Simulation summary

Task: estimate the TPSSh result for selenium substituting for oxygen (4-fold site) in Mg₂BiPO₆ (Cmcm, #63) (1/24 substitution).
Answer: calculated widest DOS gap near the Fermi level E_F 3.567 eV and calculated HOMO-LUMO energy gap ΔE_HL 3.567 eV

Q: What does SG4 give for Pd8Ga6SnGe (R3) (remark: doubtful: it includes the strain energy of another functional's geometry)?
A: The formation enthalpy is -0.67 eV atom⁻¹.

Q: What does PBEsol give for a (001)-cut slab of intermetallic Nb₂Ru (ca. 10 Å thick, outermost niobium exchanged for vanadium)?
A: The net magnetization is 0.74 μB per atom.

Q: What does HISS give for a (010)-oriented surface of ordered Sc₀.₅In₀.₅N (Pmc2₁, #26) (slab thickness = 12.2 Å) (remark: doubtful: it includes the strain energy of another functional's geometry)?
A: The surface energy per unit area is 1.50 J/m2.

Task: estimate the EAM (force field) result for intermetallic AuAg₄ (R3̄m, #166).
Answer: bulk modulus K 110 GPa

Q: What does BEEF-vdW give for a (100)-oriented surface of intermetallic WRu₄Al₃ (I4/mmm, #139) (slab thickness = 10.6 Å)?
A: The electronic DOS in a window of about ±0.2 eV centered on the Fermi energy is 0.578 states/eV per atom.

Q: What does BEEF-vdW give for a neutral nitrogen self-interstitial in ordered Hf₀.₃₇₅Zr₀.₅Ti₀.₁₂₅N (Cm, #8) (pure-element reservoirs, 48-atom supercell) (remark: doubtful: it includes the strain energy of another functional's geometry)?
A: The formation energy E_f is 3.02 eV.

Task: estimate the vdW-DF-cx result for HfTa₄C₃N (Cm, #8) (remark: doubtful: it includes the strain energy of another functional's geometry).
Answer: formation enthalpy -0.93 eV atom⁻¹

Task: estimate the r2SCAN result for a neutral zinc-site vacancy in cobalt nickel zinc germanide (CoNiZnGe) (F4̄3m, #216) (supercell size: 32 atoms).
Answer: electronic DOS in a window of about ±0.4 eV centered on the Fermi energy 0.345 states/eV per atom, spin polarization near the Fermi level 6.55 % and maximum site-projected spin moment 1.210 μ_B

Q: What does r2SCAN give for a neutral hafnium self-interstitial in ordered Hf₀.₅Ti₀.₅MoN (Pm, #6) (pure-element reservoirs, 24-atom supercell)?
A: The formation energy E_f is 7.21 eV.

Task: estimate the r2SCAN result for the (010) surface of HgZn2Te3 (Imm2) (13.2 Å film).
Answer: E_vac − E_CBM 3.85 eV

Task: estimate the HISS result for a (010)-oriented surface of intermetallic Au₇Zn₂Ga₂ (Imm2, #44) (slab thickness = 18.5 Å).
Answer: calculated band gap E_g 0.00 eV

Q: What does BEEF-vdW give for the (11-20) surface of NaGeP (P63mc) (10.9 Å film) (remark: doubtful: it includes the strain energy of another functional's geometry)?
A: The surface energy per unit area is 0.72 J/m2.

Task: estimate the HSE06 result for rhodium silicide (Rh₃Si) (I4/mcm, #140).
Answer: electronic DOS in a window of about ±0.2 eV centered on the Fermi energy 0.612 states/eV per atom

Task: estimate the HISS result for a (010)-oriented surface of RbCaBrI₂ (P2₁/m, #11) (slab thickness = 6.9 Å).
Answer: calculated band gap E_g 4.74 eV

Task: estimate the r²SCANh result for Y3ScIn4N8 (Cm).
Answer: calculated widest DOS gap near the Fermi level E_F 2.059 eV and calculated HOMO-LUMO energy gap ΔE_HL 2.059 eV

Task: estimate the HISS result for antimony substituting for phosphorus (6-fold site) in α-tungsten diphosphide (1/24 substitution).
Answer: electronic DOS in a window of about ±0.4 eV centered on the Fermi energy 0.202 states/eV per atom

Task: estimate the PBEsol result for a 2D form of CeH₂P₂O₆ (P3̄m1, #164) (3L).
Answer: IP 6.63 eV

Task: estimate the PBEsol+DMFT result for Pd2NiAu (P4/mmm).
Answer: max. long-lived d moment (PM state) 0.792 μ_B and maximum equal-time d-shell moment 1.058 μ_B

Q: What does LDA give for a (110) film of MgNbCo2 (about 11 Å thick, with In for the outermost Mg)?
A: The net magnetization is 0.00 μB per atom.

Q: What does BEEF-vdW give for the (100) surface of NaMg2InSe4 (I-42m) (9.4 Å film)?
A: The calculated band gap E_g is 1.20 eV.

Task: estimate the r2SCAN result for BaPdZnAl (R3m).
Answer: electronic DOS in a window of about ±0.2 eV centered on the Fermi energy 0.641 states/eV per atom and average electron speed at the Fermi level 5.254 10⁵ m/s

Q: What does WC give for neutral antisite titanium on the hafnium sublattice in hafnium titanium nitride (HfTi₄N₄) (I4/m, #87) (supercell size: 36 atoms)?
A: The electronic DOS in a window of about ±0.4 eV centered on the Fermi energy is 0.473 states/eV per atom.

Task: estimate the PBEsol result for gold substituting for nickel in intermetallic MnFePtNi (Imm2, #44) (1/8 substitution).
Answer: substitutional energy 0.77 eV